Q: What does r2SCAN give for neutral antisite Rh on the Hf sublattice in HfRh<sub>2</sub>Zn (space group Fm-3m, cubic) (32-atom simulation cell)?
A: The average outward relaxation of the first-neighbor shell around the defect is -0.027 Å and the largest atomic shift in the host crystal is 0.041 Å.

Task: estimate the PBEsol result for a neutral missing Si atom (site 2 of 4) in Sn<sub>2</sub>Si<sub>2</sub>Ge<sub>3</sub> (space group P1, triclinic) (42-atom simulation cell).
Answer: average outward relaxation of the first-neighbor shell around the defect -0.443 Å and largest atomic shift in the host crystal 0.495 Å

Q: What does PBEsol give for neutral antisite Mn on the Ge sublattice in Mn<sub>3</sub>Ge (space group I4/mmm, tetragonal) (32-atom simulation cell)?
A: The average outward relaxation of the first-neighbor shell around the defect is -0.053 Å and the largest atomic shift in the host crystal is 0.080 Å.

Q: What does r2SCAN give for a neutral missing vanadium atom in V<sub>2</sub>MoAu (space group P4/mmm, tetragonal) (32-atom simulation cell)?
A: The average outward relaxation of the first-neighbor shell around the defect is -0.048 Å and the largest atomic shift in the host crystal is 0.080 Å.

Task: estimate the r2SCAN result for neutral antisite Mg on the Au sublattice (site 4 of 5) in MgAu<sub>14</sub>Al (space group P4/mmm, tetragonal) (32-atom simulation cell).
Answer: average outward relaxation of the first-neighbor shell around the defect -0.015 Å and largest atomic shift in the host crystal 0.124 Å

Task: estimate the r2SCAN result for a neutral missing Ga atom in La<sub>3</sub>In<sub>3</sub>Ga (space group P-1, triclinic) (28-atom simulation cell).
Answer: average outward relaxation of the first-neighbor shell around the defect -0.029 Å and largest atomic shift in the host crystal 0.226 Å

Task: estimate the r2SCAN result for a neutral missing Al atom in Y<sub>2</sub>ZnAl (space group Fm-3m, cubic) (32-atom simulation cell).
Answer: average outward relaxation of the first-neighbor shell around the defect -0.051 Å and largest atomic shift in the host crystal 0.051 Å

Task: estimate the r2SCAN result for neutral antisite Zn on the Bi sublattice in Pd<sub>9</sub>ZnBi<sub>2</sub> (space group P4/mmm, tetragonal) (24-atom simulation cell).
Answer: average outward relaxation of the first-neighbor shell around the defect -0.060 Å and largest atomic shift in the host crystal 0.135 Å

Task: estimate the PBEsol result for a neutral P-on-Ga antisite (site 7 of 7) in Ga7P2As4Sb (space group Cm) (42-atom cell).
Answer: average outward relaxation of the first-neighbor shell around the defect -0.003 Å and largest atomic shift in the host crystal 0.203 Å

Task: estimate the r2SCAN result for a neutral missing Mo atom (next to 3 Mo and 11 V) in V<sub>13</sub>Mo<sub>3</sub> (space group Amm2, orthorhombic) (32-atom simulation cell).
Answer: average outward relaxation of the first-neighbor shell around the defect -0.046 Å and largest atomic shift in the host crystal 0.141 Å

Task: estimate the r2SCAN result for a neutral Sc-on-Y antisite in YSc2N3 (space group P-3m1) (24-atom cell).
Answer: average outward relaxation of the first-neighbor shell around the defect -0.058 Å and largest atomic shift in the host crystal 0.058 Å

Q: What does r2SCAN give for a neutral Zn vacancy in Pt9Pd2Zn (space group P4/mmm) (48-atom cell)?
A: The average outward relaxation of the first-neighbor shell around the defect is -0.038 Å and the largest atomic shift in the host crystal is 0.042 Å.

Task: estimate the r2SCAN result for a neutral missing Zr atom (site 2 of 3) in Zr<sub>3</sub>CrAl<sub>2</sub>C<sub>2</sub> (space group P3m1, trigonal) (32-atom simulation cell).
Answer: average outward relaxation of the first-neighbor shell around the defect 0.063 Å and largest atomic shift in the host crystal 0.143 Å

Q: What does r2SCAN give for a neutral missing Ge atom (next to 6 Ni and 3 Ti) in TiNiGe (space group P31m, trigonal) (27-atom simulation cell)?
A: The average outward relaxation of the first-neighbor shell around the defect is -0.192 Å and the largest atomic shift in the host crystal is 0.504 Å.

Q: What does r2SCAN give for neutral antisite Si on the Ti sublattice (site 1 of 2) in Ti<sub>2</sub>VSi<sub>3</sub> (space group Amm2, orthorhombic) (36-atom simulation cell)?
A: The average outward relaxation of the first-neighbor shell around the defect is -0.022 Å and the largest atomic shift in the host crystal is 0.207 Å.

Task: estimate the r2SCAN result for a neutral missing Ca atom in ordered Ba<sub>0.5</sub>Ca<sub>0.5</sub>TaO<sub>3</sub> (space group P4/mmm, tetragonal) (40-atom simulation cell).
Answer: average outward relaxation of the first-neighbor shell around the defect 0.092 Å and largest atomic shift in the host crystal 0.128 Å

Q: What does r2SCAN give for neutral antisite Al on the Mg sublattice (next to 1 Al, 1 Cu and 10 Mg) in Mg<sub>14</sub>CuAl (space group P-6m2, hexagonal) (48-atom simulation cell)?
A: The average outward relaxation of the first-neighbor shell around the defect is -0.052 Å and the largest atomic shift in the host crystal is 0.179 Å.

Task: estimate the PBEsol result for neutral antisite Zn on the Te sublattice (next to 1 Cd and 3 Zn) in ordered Cd<sub>0.5</sub>Zn<sub>0.5</sub>Te (space group R3m, rhombohedral) (28-atom supercell under -3% (0001) biaxial strain ({111} of the parent cubic lattice)).
Answer: average outward relaxation of the first-neighbor shell around the defect -0.186 Å and largest atomic shift in the host crystal 1.224 Å

Task: estimate the r2SCAN result for a neutral Ga vacancy (site 2 of 2) in Zr8Ga4CN3 (space group P-3m1) (48-atom cell).
Answer: average outward relaxation of the first-neighbor shell around the defect -0.020 Å and largest atomic shift in the host crystal 0.098 Å

Task: estimate the r2SCAN result for a neutral Se-on-Te antisite in Cd8S5SeTe2 (space group Pmm2) (32-atom cell).
Answer: average outward relaxation of the first-neighbor shell around the defect -0.129 Å and largest atomic shift in the host crystal 0.132 Å

Q: What does r2SCAN give for a neutral Cs vacancy in CsGaSe2 (space group C2) (32-atom cell)?
A: The average outward relaxation of the first-neighbor shell around the defect is 0.023 Å and the largest atomic shift in the host crystal is 0.681 Å.

Task: estimate the HSE06 result for a neutral Ti vacancy (6-fold site) in HfTi2VO8 (space group Cm) (36-atom cell).
Answer: average outward relaxation of the first-neighbor shell around the defect 0.225 Å and largest atomic shift in the host crystal 0.888 Å

Task: estimate the r2SCAN result for neutral antisite Ga on the Sb sublattice in ordered Ga<sub>0.75</sub>Al<sub>0.25</sub>P<sub>0.5</sub>Sb<sub>0.5</sub> (space group C2, monoclinic) (32-atom simulation cell).
Answer: average outward relaxation of the first-neighbor shell around the defect -0.105 Å and largest atomic shift in the host crystal 0.141 Å

Q: What does r2SCAN+D3(BJ) give for a neutral missing I atom in NbCl<sub>2</sub>BrI (space group Immm, orthorhombic) (30-atom simulation cell)?
A: The average outward relaxation of the first-neighbor shell around the defect is 0.226 Å and the largest atomic shift in the host crystal is 0.457 Å.

Task: estimate the PBEsol result for a neutral missing Mn atom (next to 6 Mn and 8 Nb) in Nb<sub>4</sub>Mn<sub>5</sub>Al (space group P4/mmm, tetragonal) (40-atom simulation cell).
Answer: average outward relaxation of the first-neighbor shell around the defect -0.008 Å and largest atomic shift in the host crystal 0.154 Å

Task: estimate the r2SCAN result for a neutral missing C atom in Sc<sub>4</sub>InGeC<sub>2</sub> (space group P-6m2, hexagonal) (32-atom simulation cell).
Answer: average outward relaxation of the first-neighbor shell around the defect 0.085 Å and largest atomic shift in the host crystal 0.276 Å

Q: What does r2SCAN give for a neutral missing Li atom (site 2 of 2) in γ-lithium thiophosphate (32-atom simulation cell)?
A: The average outward relaxation of the first-neighbor shell around the defect is -0.093 Å and the largest atomic shift in the host crystal is 0.221 Å.

Q: What does r2SCAN give for a neutral Sc vacancy in MgScNi4 (space group F-43m) (24-atom cell)?
A: The average outward relaxation of the first-neighbor shell around the defect is -0.037 Å and the largest atomic shift in the host crystal is 0.315 Å.

Q: What does r2SCAN give for neutral antisite Fe on the Ge sublattice in Fe<sub>3</sub>Ge (space group Pm-3n, cubic) (32-atom simulation cell)?
A: The average outward relaxation of the first-neighbor shell around the defect is -0.018 Å and the largest atomic shift in the host crystal is 0.019 Å.

Task: estimate the r2SCAN result for a neutral O vacancy in InPO4 (space group I41/amd) (36-atom cell).
Answer: average outward relaxation of the first-neighbor shell around the defect -0.181 Å and largest atomic shift in the host crystal 0.209 Å

Task: estimate the r2SCAN result for a neutral missing Mo atom in Ta<sub>3</sub>Mo<sub>2</sub> (space group I4/mmm, tetragonal) (25-atom simulation cell).
Answer: average outward relaxation of the first-neighbor shell around the defect -0.037 Å and largest atomic shift in the host crystal 0.048 Å

Q: What does r2SCAN give for a neutral Al vacancy in V6Al2C (space group Immm) (36-atom cell)?
A: The average outward relaxation of the first-neighbor shell around the defect is -0.038 Å and the largest atomic shift in the host crystal is 0.138 Å.